DFT results

| Crystal | Symmetry | System | Functional | Remark | Calculated minimum direct energy gap [eV] |
|---|---|---|---|---|---|
| monoclinic Ga<sub>3</sub>BN<sub>3</sub>P | Cm | pressure: 3 GPa | DFT-HSE06 | doubtful | 0.633 |